Calculated properties

unsupported (100) thin film of fluorite-structured CeO2 (Fm-3m) with 6 cation layers, 1 O replaced by NH on each surface per 29 Å² cell by r2SCAN+rVV10 (remark: not checked against measurements) → surface stress along the cell's 5.43 Å edge (positive if tensile) 1.02 N/m, surface stress perpendicular to the cell's 5.43 Å edge (positive if tensile) 1.02 N/m, magnitude of the shear surface stress along the cell's 5.43 Å edge 3.43 N/m